First-principles data

With r2SCAN, we obtain for orthorhombic OsB2 (space group Pmmn) (+1% biaxial strain in the (001) plane) a longest distance from Os to its first shell of neighbours of 2.294 Å and a strain normal to the (001) plane of -0.401 %.